Simulation summary

Crystal	Space group	Case	Functional	Remark	Surface formation energy [J m-2]
RbKSb2S4	C2	(100) surface, 15.2 Å film	AM05	doubtful: it includes the strain energy of another functional's geometry	0.23
Hf5CN4	C2/m	(1 0 0) surface plane, 18.5 Å thin film	HSEsol	doubtful: it includes the strain energy of another functional's geometry	2.84
BaAl2S4	I422	(1 0 0) surface plane, 15.3 Å thin film	MACE-MPA-0 (machine-learned potential)	-	0.25
GeO2	Pna21	(0 1 0) surface plane, 14.3 Å thin film	hybrid DFT (HSE06)	-	1.56
PuSb	Fm-3m	(0 0 1) surface plane, 12.3 Å thin film	DFT (r2SCAN)	-	0.55
L21 MnCo2Al	-	(1 1 0) surface plane, 8.0 Å thin film	hybrid DFT (HSE06)	doubtful: it includes the strain energy of another functional's geometry	1.69
W2Mo	Cmcm	(0 0 1) surface plane, 8.9 Å thin film	EAM (force field)	-	2.43
PtCu4	I4/m	(001) surface, 5.5 Å film	hybrid DFT (HSE06)	doubtful: it includes the strain energy of another functional's geometry	1.52
Sc6GeSe2S3	C2/m	(0 1 0) surface plane, 5.6 Å thin film	DFT (LDA)	doubtful: it includes the strain energy of another functional's geometry	1.17
Sc5TiIn6	Immm	(001) surface, 6.6 Å film	vdW-DF	doubtful: it includes the strain energy of another functional's geometry	0.91
CdSnBi2	I-42d	(1 1 0) surface plane, 9.5 Å thin film	mBEEF	doubtful: it includes the strain energy of another functional's geometry	0.37
Cu2HgSiS2Se2	Fmm2	(1 1 0) surface plane, 11.1 Å thin film	PET-OMAD-S (machine-learned potential)	-	0.54
RbK2SnSb3	Cm	(0 1 0) surface plane, 4.3 Å thin film	DFT-PBEsol	-	0.33
AuAsTe	Cm	(0 1 0) surface plane, 6.0 Å thin film	HSE03+SOC	doubtful: it includes the strain energy of another functional's geometry	0.31
NiCu5	P-3m1	(10-10) surface plane, 8.7 Å thin film	hybrid DFT (HSE06)	doubtful: it includes the strain energy of another functional's geometry	1.48
Ba2MgAu	R3m	(11-20) surface, 14.2 Å film	DFT-PBEsol	-	0.48